Computed values

We ran r2SCAN on an O vacancy holding one H (charge -1; with two electrons trapped on metals) in non-crystalline Ga2O3 (remark: not checked against measurements; a learned potential made the glass; with the core hole its sign may differ; some sites aren't minima in HSE06; some sites include a lasting rearrangement of the glass) and found that its 1σ spread over 27 sites of the initial-state O 1s core-level shift, site-averaged over O atoms within 4 Å of the defect, relative to those atoms without the defect is 0.12 eV.